{"compound": "PdGaO2", "space_group": "P63/mmc", "method": "PBEsol+DMFT", "maximum long-time d-shell magnetic moment in the paramagnetic phase [μB]": 0.092, "largest instantaneous d-electron local moment [μB]": 0.884}
{"compound": "NdTe3", "space_group": "Cmcm", "system": "sheet, 1 layer", "method": "HSE06+D3(BJ)", "remark": "doubtful: this k-mesh is coarse for a metal", "vacuum work function [eV]": 5.19}
{"compound": "Cu4Al (101)", "space_group": "I4/m", "system": "9.2-Å-thick slab", "method": "rev-vdW-DF2", "DOS near EF (about ±0.2 eV) [states/eV per atom]": 0.300}
{"compound": "Ta5Ru3 (110)", "space_group": "P4/mmm", "system": "4.5-Å-thick slab", "method": "HSE06", "remark": "doubtful", "DOS near EF (about ±0.2 eV) [states/eV per atom]": 0.806}